Task: estimate the r2SCAN+rVV10 result for a gain peak (mostly the symmetric B-H stretch of BH2 bonded to Ge) in the infrared difference spectrum (after less before, reacting groups only, field normal to the surface, 20 cm-1 line width) of the step BH3(g) → BH2* + H* (at neighbouring atoms of two dimers in one row (bare Si and bare Ge)) on clean (2 × 1) Si(001) surface (cell covering 2.4 square nanometres) (remark: not checked against measurements; this method's intensities are noisy on Si and Ge, and weak ones by twofold or more; the product may have lower forms).
Answer: IR intensity gain per cell, expressed as a single line of equal peak height 20 km/mol

Q: What does r2SCAN+rVV10 give for a gain peak (mostly the umbrella of CH3 bonded to C) in the infrared difference spectrum (after less before, reacting groups only, field normal to the surface, 20 cm-1 line width) of the step Hf(NEtMe)4 → Hf(NEtMe)3* + NEtMe* on bare α-quartz SiO2(0001), closed by siloxane bridges (cell covering 1.4 square nanometres) (remark: not checked against measurements; the product may have lower forms)?
A: The IR intensity gain per cell, expressed as a single line of equal peak height is 21 km/mol.